Calculated properties

| compound | system | theory | lattice parameter a [Å] | unit-cell parameter b [Å] | vertical height h between the lowest and highest atoms [Å] | ⟨dNN⟩ (dopant site, 3-fold coordination) [Å] | change in the in-plane area per atom [%] |
|---|---|---|---|---|---|---|---|
| TaMn2S6 | As substituting for S (next to 2 Mn and 1 Ta) in a sheet, 1 in 18 | PBEsol | 3.260 | 16.58 | 3.181 | 2.515 | -1.368 |